First-principles data

When Ag₁₆BiCa₄Sb₃ in P-43m is calculated with DFT-HSE06, the energy of formation is -0.2 eV per atom.
When Ba₂O₄Sn in Ama2 is calculated with GAM (remark: doubtful: it includes the strain energy of another functional's geometry), the energy of formation is -2.0 eV per atom.
When Ca₃N₃V in Cmcm is calculated with DFT-PBEsol, the energy of formation is -1.2 eV per atom.
When As₂AuTi₆ in P-62m is calculated with DFT-r2SCAN, the energy of formation is -0.7 eV per atom.
When Mo₅Ti₃ in Im-3m is calculated with DFT (LDA) (remark: doubtful: it includes the strain energy of another functional's geometry), the energy of formation is -0.1 eV per atom.
When Ag₃CoCu₃Ru in P2/m is calculated with MACE-MPA-0 (machine-learned potential), the energy of formation is 0.3 eV per atom.
When In₃PtSc₄ in P4/mmm is calculated with DFT-PBEsol, the energy of formation is -0.7 eV per atom.
We ran DFT-PBEsol on AlAuSr in Pnma and found that its energy of formation is -0.6 eV per atom.